DFT results

Within r²SCAN, a (021) slab of Ti₆MoRh₅ (No. 65) is found to have a surface energy of 2.2 J/m². YPdPb (No. 216) was studied in r²SCAN, where its crystal density equals 8.92 g cm⁻³, its energy relative to the most stable decomposition products equals 23 meV per atom, its atomisation energy per atom equals 4.47 eV per atom and its density of states at the Fermi energy equals 1.01 per eV per atom. FeVTe₂ (No. 14) (no spin) was studied in r²SCAN+rVV10, where its volume per atom equals 21 Å^3/atom. Heusler Co₂NbGa was studied in r²SCAN+rVV10, where its crystal density equals 9.04 g cm⁻³, its energy relative to the most stable decomposition products equals -109 meV per atom, its atomisation energy per atom equals 5.30 eV per atom and its density of states at the Fermi energy equals 0.20 per eV per atom. Within r²SCAN+rVV10, HgIBr (mercury(II) bromide iodide) (No. 36) is found to have a volume per atom of 36 Å^3/atom. Within r²SCAN+rVV10, Mg₄O₃(OH)₂ (No. 164) is found to have a calculated E_gap of 5.2 eV. Within GGA-PBEsol, a (11-20) slab of Zr₅GaSn₃ (No. 193) is found to have a WF of 4.1 eV. Within r²SCAN+rVV10, LiTeBr₄ (No. 2) is found to have a crystal density of 4.18 g cm⁻³, an energy relative to the most stable decomposition products of 81 meV per atom and an atomisation energy per atom of 2.43 eV per atom. Within r²SCAN, a (103) slab of Gd₂Zn (No. 139) is found to have a surface energy of 1.0 J/m². Within HSE, La₃AlTe₆ (No. 36) is found to have a calculated E_gap of 1.8 eV. Within r²SCAN+rVV10, NaTlS3 (Cm) is found to have a B0 of 24 GPa. Within a fit to the RPA's screening (on r²SCAN's bands), Ba₂SrTi₂O₇ (No. 139) is found to have a range-separation parameter μ of 1.40 Å⁻¹.